Relaxed structures from a DFT study of Al substituting for Co at the coincidence interface of B20 CoSi(001) with Ti-terminated TiN(111)

They can include metastable forms and reference structures, such as a clean host or a free molecule. Learned potentials proposed many of the starting structures, and made any amorphous part.

A slab (AlCo71N45Si72Ti60, net moment 6.7 μB), relaxed in r2SCAN with the first 54 atoms held:
249
Lattice="8.7644 0 0 -4.3822 13.1466 0 0 0 34.04" pbc="T T F"
N 2.917 3.534 12.516
N 0.014 3.611 12.501
N -1.472 6.168 12.519
N 1.44 6.208 12.533
N 4.38 0.949 12.618
N 1.45 0.997 12.553
N 7.294 0.954 12.572
N 5.823 3.569 12.569
N 4.365 6.162 12.551
N -0.006 8.824 12.609
N 2.901 8.774 12.597
N 5.819 8.817 12.614
N -1.475 11.44 12.634
N 4.403 11.509 12.608
N 1.457 11.472 12.668
Ti 7.329 2.768 13.596
Ti 2.895 5.268 13.582
Ti 2.973 10.552 13.641
Ti 0.004 0.122 13.714
Ti 2.877 0.099 13.688
Ti -0.015 5.352 13.735
Ti -1.472 7.897 13.672
Ti 5.854 0.094 13.85
Ti 4.371 2.693 13.777
Ti 1.453 2.789 13.754
Ti 5.835 5.296 13.75
Ti 1.444 7.903 13.841
Ti 4.337 7.865 13.765
Ti -2.953 10.542 13.784
Ti -0.01 10.596 13.877
Si 2.731 1.835 15.731
Co -0.924 4.048 15.664
Co 3.558 4.154 15.66
Si 2.69 6.474 15.738
Si 6.923 1.785 15.807
Si -1.687 6.347 15.753
Co -0.784 8.612 15.798
Co 3.519 8.699 15.791
Co -0.718 12.825 15.825
Co 3.406 12.785 15.813
Si -1.666 10.73 15.935
Si 2.469 10.727 15.968
Si 1.313 4.169 16.13
Si -3.056 12.839 16.119
Si 5.69 4.057 16.34
Si 5.723 8.518 16.328
Co 0.435 1.923 16.429
Co 0.453 6.366 16.543
Co 4.849 6.366 16.525
Si 1.326 8.508 16.544
Co 4.838 10.729 16.612
Si 1.307 12.811 16.645
Co 4.795 1.92 16.656
Co 0.402 10.696 16.824
Al 7.287 1.002 4.463
Ti -0.02 0.093 6.534
Ti 2.912 0.075 6.523
Ti 5.843 0.094 6.539
Ti 1.432 2.706 6.486
Ti 4.393 2.703 6.488
Ti 7.297 2.703 6.527
Ti 2.912 5.346 6.497
Ti -0.014 5.358 6.501
Ti 5.839 5.361 6.505
Ti -1.471 7.989 6.515
Ti 1.455 7.994 6.515
Ti 4.368 7.994 6.515
Ti -2.932 10.61 6.529
Ti -0.01 10.61 6.531
Ti 2.912 10.63 6.524
N 2.915 1.836 7.619
N -1.472 4.477 7.627
N 1.453 4.464 7.616
N 4.373 4.464 7.615
N -0.008 7.106 7.636
N 2.912 7.099 7.631
N 5.83 7.106 7.638
N -0.006 1.835 7.654
N 5.83 1.834 7.658
N -1.47 9.73 7.658
N 1.453 9.733 7.655
N 4.368 9.732 7.653
N -2.923 12.346 7.657
N -0.015 12.346 7.66
N 2.91 12.347 7.672
Ti -0.012 3.589 8.838
Ti 2.917 3.577 8.827
Ti 5.83 3.582 8.84
Ti -1.471 6.215 8.844
Ti 1.454 6.216 8.83
Ti 4.369 6.213 8.837
Ti 4.368 0.942 8.864
Ti 7.293 0.949 8.875
Ti 1.458 0.95 8.853
Ti -2.932 8.846 8.873
Ti -0.009 8.844 8.872
Ti 2.91 8.844 8.866
Ti -1.465 11.473 8.882
Ti 1.445 11.466 8.887
Ti 4.378 11.469 8.878
N -0.006 0.073 10.128
N 2.921 0.063 10.127
N 5.826 0.067 10.14
N 1.457 2.703 10.089
N 4.378 2.697 10.093
N 7.29 2.709 10.098
N -0.008 5.347 10.091
N 2.914 5.333 10.08
N 5.829 5.338 10.091
N -1.475 7.968 10.119
N 1.448 7.971 10.121
N 4.372 7.966 10.116
N -2.929 10.588 10.14
N 2.908 10.59 10.138
N -0.009 10.588 10.152
Ti 0.007 1.829 11.34
Ti 1.439 4.448 11.305
Ti 4.391 4.443 11.344
Ti -1.482 4.471 11.342
Ti 2.916 1.827 11.354
Ti 5.827 1.813 11.359
Ti -0.004 7.091 11.361
Ti 2.906 7.094 11.36
Ti 5.818 7.077 11.367
Ti -1.464 9.723 11.415
Ti 1.437 9.72 11.42
Ti 4.371 9.713 11.394
Ti -2.937 12.326 11.366
Ti 0.008 12.326 11.439
Ti 2.908 12.355 11.402
Co 2.56 0.958 17.848
Co -1.782 5.374 17.844
Co 2.592 5.375 17.805
Co 7.019 0.999 17.944
Si -0.874 3.224 17.88
Si 3.454 3.243 17.884
Si -0.892 7.61 17.942
Si 3.506 7.627 17.927
Co -1.811 9.731 17.966
Co 2.615 9.761 18.01
Si -0.923 12.006 18.041
Si 3.509 11.986 18.012
Si 0.465 1.039 18.704
Si 0.473 5.402 18.677
Si 4.841 5.404 18.677
Si 4.836 1.047 18.781
Co 1.345 3.159 18.761
Co 5.74 3.174 18.788
Co 1.357 7.538 18.812
Co 5.728 7.532 18.801
Si 4.841 9.793 18.773
Si 0.468 9.779 18.857
Co -3.042 11.931 18.859
Co 1.355 11.947 18.902
Co -0.843 4.099 20.048
Co 3.522 4.099 20.039
Si 2.644 1.868 20.125
Si 7.049 1.875 20.143
Si -1.724 6.217 20.119
Si 2.662 6.222 20.113
Co -0.865 8.449 20.107
Co 3.536 8.457 20.105
Co -0.869 12.883 20.127
Co 3.544 12.881 20.124
Si -1.734 10.613 20.185
Si 2.669 10.623 20.195
Si 1.288 4.048 20.924
Si 5.67 4.048 20.929
Co 0.427 1.917 21.01
Co 4.79 1.918 21.009
Co 0.416 6.273 20.992
Co 4.797 6.27 20.988
Si 1.291 8.408 20.972
Si 5.672 8.411 20.962
Co 0.408 10.666 21.045
Co 4.802 10.669 21.037
Si -3.103 12.82 20.985
Si 1.281 12.821 20.998
Co 2.591 0.994 22.297
Co 6.986 0.998 22.284
Si -0.907 3.22 22.334
Si 3.478 3.233 22.325
Co -1.779 5.353 22.277
Co 2.601 5.358 22.271
Si -0.904 7.593 22.339
Si 3.48 7.593 22.337
Co -1.784 9.739 22.307
Co 2.599 9.74 22.302
Si -0.906 11.994 22.362
Si 3.479 11.998 22.358
Si 0.463 5.41 23.14
Si 4.85 5.41 23.137
Si 4.851 1.04 23.153
Si 0.451 1.05 23.174
Co 1.331 3.18 23.199
Co 5.726 3.168 23.204
Co 1.331 7.552 23.206
Co 5.717 7.554 23.204
Si 0.465 9.8 23.169
Si 4.848 9.798 23.158
Co -3.041 11.956 23.231
Co 1.332 11.951 23.226
Si 2.647 1.874 24.546
Co -0.849 4.098 24.483
Co 3.54 4.107 24.471
Si -1.741 6.237 24.545
Si 2.644 6.241 24.541
Co -0.853 8.486 24.483
Co 3.535 8.486 24.478
Co -0.834 12.883 24.485
Co 3.511 12.871 24.493
Si 7.003 1.824 24.645
Si -1.732 10.635 24.562
Si 2.634 10.625 24.553
Co 0.384 1.904 25.413
Co 4.794 1.881 25.371
Si 1.278 4.039 25.365
Si 5.663 4.034 25.367
Co 0.39 6.27 25.366
Co 4.778 6.27 25.362
Si 1.271 8.421 25.361
Si 5.66 8.424 25.364
Co 0.394 10.663 25.381
Co 4.776 10.659 25.364
Si -3.132 12.848 25.37
Si 1.36 12.875 25.428
Co 2.685 0.965 26.629
Co 2.634 5.344 26.639
Co 2.627 9.708 26.645
Co -1.742 5.35 26.651
Co -1.758 9.736 26.66
Si 3.457 11.965 26.809
Si 3.531 3.203 26.901
Si -0.88 7.582 26.915
Si 3.505 7.57 26.907
Si -0.873 11.972 26.927
Si -0.867 3.19 26.967
Si 4.993 0.958 27.498
Co 1.34 3.154 27.514
Co 5.713 3.173 27.485
Si 0.493 5.35 27.529
Si 4.874 5.36 27.524
Co 1.31 7.513 27.485
Co 5.691 7.527 27.483
Si 0.483 9.717 27.536
Si 4.855 9.725 27.522
Co -3.113 11.944 27.481
Co 1.33 11.878 27.466
Si 0.657 1.008 27.581
